Simulation summary

At the LC-ωPBE level, a Ga dangling bond (backed by three N) near the interface of SiO2 on the polar faces of GaN (0.7 Å into the GaN from interface 1, the Ga face, (0001), of GaN against SiO2, total charge 0, reaction: among the atoms of Ga• + H2S, a step that breaks Ga-O, Ga-O and S-H and forms Ga-H and Ga-S) (remark: one path at one site in one model; a more direct path may be much lower; the top is that of the reactants' approach, before the bond breaks; more than one step, with one saddle converged; not checked against measurements) shows a transition-state energy relative to the isolated neutral dangling bond and gas-phase H2S of 1.48 eV.